First-principles data

Crystal	Space group	Case	Theory	Remark	Result
c-BN	-	(Mg_B–V_N) defect complex, charge +1, spin 1/2, about C3v symmetry, nucleus: B with 4 N at 1.55 to 1.57 Å, 2.58 Å from the atom with the most spin, mean of 3 alike	hybrid DFT (HSE06)	in a test radical the isotropic part was over 25% off the all-electron value	¹¹B Fermi contact term A_iso 3.30 MHz; axial part b of the boron-11 hyperfine tensor (where A∥ = a + 2b) 0.73 MHz
non-polar Pbcn phase of HfO2 with 3.12% of the cations replaced by Be and 1.56% of the O sites vacant for charge compensation	-	epitaxially strained to the (001) plane of the polar phase at -2% biaxial strain, in its own lowest-energy orientation, single Hf31BeO63 SQS	r2SCAN+rVV10	not checked against measurements	ΔE relative to the polar Pca2_1 film 30.2 meV per formula unit
IrO2	P4_2/mnm, #136	phosphorus trapped by the iridium vacancy, P coordinated by 6 O, vacancy formation energy included, P from PH3 releasing H2, removed Ir referenced to elemental Ir	r2SCAN+rVV10 on rescaled r2SCAN geometries	not checked against measurements	solution energy without ZPE correction -2.22 eV; zero-point-corrected dissolution energy (zero-point term from r²SCAN) -2.39 eV
amorphous phase of In-Ga-Zn-O with 3:2:1 cation stoichiometry	-	Ga atom (bonded to 4 O; 3.16 Å from the defect) at an O vacancy holding two H (charge 0; as two H on metals; the missing O was bonded to 1 In and 2 Ga; nearest metals Ga at 2.1 Å, In at 2.1 Å, Ga at 2.4 Å, Ga at 3.2 Å and In at 3.7 Å)	DFT (r2SCAN)	not checked against measurements; a learned potential made the glass; with the core hole its sign may differ	Ga 1s XPS binding energy shift (initial-state approximation) referenced to the mean of all Ga sites in the defect-free film -0.42 eV; Ga 1s binding energy shift in the initial-state approximation, relative to the same atom without the defect -0.04 eV
InGaZnO4	P2/m, #10	(Ga_Zn–V_In) defect complex, cations ordered, In site, first shell of 6 O with mean distance 2.19 Å, m_tot = 1 μB at q = +1 and 2 μB at q = 0, metastable (not lowest-energy) state at q = +1	hybrid DFT (HSE06)	may be a broken-symmetry spin state; one charge is never the lowest (negative U); the same atoms are lower as another defect; such values missed their lab check	ħω_eff, charge state q = +1, along the +1/0 configuration coordinate 26 meV; reorganization energy in charge state 0, from the optimized geometry of charge state +1 1.20 eV; Huang–Rhys factor on the q = 0 potential energy surface, starting from the q = +1 structure 34; ħω_eff, charge state q = 0, along the +1/0 configuration coordinate 31 meV
monoclinic HfO2	-	(C_O–Sn_Hf) defect complex, 3-fold Hf-coordinated O site, mean distance 2.08 Å, total magnetic moment 0 μB for q = +2 and 1 μB for q = +1, metastable configuration for q = +1	DD-r2SCAN	it has rearranged away from the named sites; one charge is never the lowest (negative U); the host also self-traps holes; such values missed their lab check	emission bandwidth at 0 K for hole capture by a center of charge +1 0.49 eV
one Pb adatom on Cl/Si(100)-(2×1) with Cl–Si–Si–Cl dimers	-	-	r2SCAN+rVV10	this method missed its lab check on barriers; the adatom is metastable, as it's lower once it enters or rearranges the surface; may depend on the cell and k-mesh	Ea for hopping along the fast-diffusion direction 0.870 eV
O-precovered Ru(0001) (0.25 ML, hcp sites, 2×2)	-	surface Ru atom (bonded to H and 9 Ru; 1.2 Å below the adsorbate-free surface's top heavy atom; one of 2 alike) beside intact adsorbed Hf(NEtMe)4, adsorption density 0.57 nm⁻²	PBEsol ΔSCF on r2SCAN+rVV10 geometries	its lab check passed, but had no case like this	EB(Ru 3d5/2) (EF = 0, calibrated to one experimental line) 279.60 eV; Ru 3d5/2 chemical shift referenced to the substrate's own Ru 3d5/2 line -0.40 eV
O vacancy with added S near the interface of orthorhombic Hf0.5Zr0.5O2(100) on amorphous SiO2	-	within orthorhombic-phase Hf0.5Zr0.5O2 at a distance of 0.3 Å from interface 1	hybrid DFT (HSE06)	one site in one model	total spin magnetization in charge state +3 1 μB; closest-neighbor bond length of the S atom, to O, charge state +3 1.650 Å; partial charge of the sulfur atom from intrinsic atomic orbitals, charge state +3 0.46 e; largest Hirshfeld atomic magnetic moment, on S, in charge state +3 0.67 μB
Cl2/wz-ZnO(10-10) (clean)	-	coverage 0.75 per nm², reacted: split into 2 × Cl (on Zn), 1 Cl-Cl bond opened	RPBE-D3//r2SCAN+rVV10	not checked against measurements; other products may be lower	reactive adsorption energy from the gas (negative if exothermic) -1.42 eV
Ni(acac)2 adsorbed on Al-terminated Ni2Al3(10-11)	-	acac: acetylacetonate	r2SCAN+rVV10//rev-vdW-DF2	the same calculation in rev-vdW-DF2 missed its lab check	energy of adsorption (negative = exothermic) -5.71 eV; formation energy referenced to solid Ni and gas-phase CH4, H2O and H2 6.70 eV
reaction Rh(cod)(Cp)* → Rh(cyclo[CH2CH2CHCHCH2CHCHCH])(Cp)* + H* on Rh(211) precovered with 7.9 O per nm²	-	1.78 nm² cell, cod: 1,5-cyclooctadiene	RPBE//rev-vdW-DF2	the barrier may be too high, as the path starts above the reactants' lowest state; the layer rearranges into a higher form than its reference, and a lower one may exist	transition-state energy relative to the gas-phase reactant 3.45 eV; ΔΔE_TS (covered − clean, each vs. gas phase) 2.74 eV
clean bixbyite Y2O3(111) surface	-	etch step (*Cl)2(*O)2(*OH)3YCl → the surface without it + YCl3(g) (YCl3 leaving; once the site has reacted with 3 HCl), 1.94 nm² supercell	rev-vdW-DF2//r2SCAN+rVV10	not checked against measurements	reaction energy (products separated) 5.06 eV; desorption energy of the gas-phase product 3.63 eV
alpha-Al2O3	R-3c	Hg on Al's site, charge +2, spin 1/2, about C1 symmetry, nucleus: Al with 6 O at 1.84 to 1.99 Å, 1.87 Å from the atom with the most spin	hybrid DFT (HSE06)	the isotropic part lacks core polarization	aluminum-27 A-tensor principal value closest to zero -8.20 MHz; ²⁷Al principal hyperfine constant Aii (middle in magnitude) -11.0 MHz; largest-magnitude principal value of the ²⁷Al hyperfine tensor -11.3 MHz
the aqueous oxidation of the Si-Si bond of Si(OH)3-Si(SiH3)2GeH3 (a cluster model of SiGe) by H2O2	-	3 further explicit waters, etchant at 1 mol/L, an alternative to the lowest path found, multistep oxidation	ωB97M-V/SMD//B3LYP-D4	this method missed its lab check; probably too high, as this functional overestimates saddles with a long O-O bond	Gibbs free energy of activation ΔG‡ at 25 °C for the greatest climb from the reactants or any previously reached minimum 106.6 kJ/mol
amorphous InZnO_x (In/Zn = 1/3)	-	O atom (bonded to 1 In and 3 Zn; 2.81 Å from the defect) at interstitial H (charge -1; as H on metal; nearest metals Zn at 1.6 Å, Zn at 1.9 Å, In at 2.2 Å, Zn at 3.0 Å and Zn at 3.1 Å)	DFT (r2SCAN)	not checked against measurements; a learned potential made the glass; usually not the lowest form at this charge; without the cell's charged background, about 0.2 eV higher per unit of positive charge; with the core hole its sign may differ	O 1s XPS binding energy shift (initial-state approximation) referenced to the mean of all O sites in the defect-free film 0.34 eV; O 1s binding energy shift in the initial-state approximation, relative to the same atom without the defect -0.09 eV
Pb_1 on Pt(100)	-	-	r2SCAN+rVV10	this method missed its lab check on metal adatoms	ΔE_ads from the free atom (negative = exothermic) -5.651 eV
gaseous Pt(PF3)	-	name: (trifluorophosphine)platinum	binary-encounter-Bethe (BEB) theory on G0W0 levels//ωB97X-D3(BJ)	not checked against measurements	total EI cross section (70 eV) 13.5 Å²; total EI cross section (100 eV) 13.6 Å²; total EI cross section (200 eV) 11.5 Å²; total EI cross section (500 eV) 7.18 Å²; total EI cross section (1000 eV) 4.47 Å²
Hf-substituted 2H-MoTe2 (P63/mmc, 4.17% of Mo replaced, N_Hf = 5.4×10²⁰ cm⁻³)	-	bulk layered crystal, periodic neutral dopants, undoped r2SCAN+rVV10 lattice, site symmetry mm2, no SOC	TASK on r2SCAN+rVV10 geometries	not checked against measurements; another form is close in energy, and other methods may prefer it	ΔEV on doping (host-core aligned) 0.089 eV; retained spectral weight at the valence band maximum (VBM) 69 %; fraction of the valence band edge state on hafnium 2.5 %; Ev(minority spin) − Ev(majority spin) 0.208 eV; doping-induced conduction band edge shift (aligned at the host cores) 0.026 eV; unfolded spectral weight of the conduction band minimum 90 %
OH-terminated α-cristobalite SiO2(101) with 4.9 single Si-OH groups per nm²	-	band of the rock of CH3 bonded to Si (mixed with the bend of OH bonded to Si; the highest in wavenumber of 3 such; 4 modes per cell) at the reacting site after the step O-H* + SiMe3(NMe2) → O-SiMe3* + HNMe2, 1.6 nm² supercell	DFT-PBEsol	such values missed their lab check in r2SCAN+rVV10; the product may have lower forms	intensity-weighted band centre (harmonic) 849 cm⁻¹
I41/amd TiO2 (anatase) as a freestanding (110) slab 12 cation layers thick	-	with 1 adsorbed HF per face in a 25 Å² surface unit cell	r2SCAN+rVV10	not checked against measurements	γ_surf (mean of both faces, relative to the crystal and free HF at 0 K) 0.21 J m-2; binding energy per adsorbed HF relative to the pristine film (negative for favorable binding) -2.077 eV
(0001) slab in vacuum with 2 cation layers cleaved from bulk wurtzite AlN (space group P6_3mc)	-	OH⁻/H⁺ adsorbed on the positive/negative polar surface, 3 of each per 2×2 supercell of area 33 Å²	r2SCAN+rVV10	not checked against measurements; it may have no barrier to the lower form; only metastable	surface stress f along the 6.20 Å cell axis (f > 0 for tension) 0.24 N/m; transverse surface stress (90° to the 6.20 Å cell axis, tensile > 0) 1.20 N/m; magnitude of the surface shear stress along the 6.20 Å cell edge 1.05 N/m
Si–H bond scission by HF(aq) in the SiH(SiH3)2–H cluster model of Si	-	no further explicit solvent waters, etchant at 1 M, direct pathway, no adduct	DLPNO-CCSD(T)/CBS//B3LYP-D4 plus ωB97M-V/SMD solvation	this method missed its lab check	Gibbs free energy of activation ΔG‡ at 25 °C for the greatest climb from the reactants or any previously reached minimum 183.0 kJ/mol; log10 of the Eyring rate constant per bond (s⁻¹) at 25 °C and 1 M etchant -19.3
an O vacancy near the interface of SiO2 on Si0.75Ge0.25(001) strained to Si	-	0.4 Å into the amorphous SiO2 from interface 1, at a site bonded to 2 Si	DFT (r2SCAN)	one site in one model; one charge is only metastable; the same calculation in HSE06 missed its lab check	energy of the +2/+1 transition level relative to the valence-band edge of Si0.75Ge0.25 -0.29 eV; energy of the +2/0 transition level relative to the valence-band edge of Si0.75Ge0.25 -1.59 eV; energy of the +1/0 transition level relative to the valence-band edge of Si0.75Ge0.25 -2.89 eV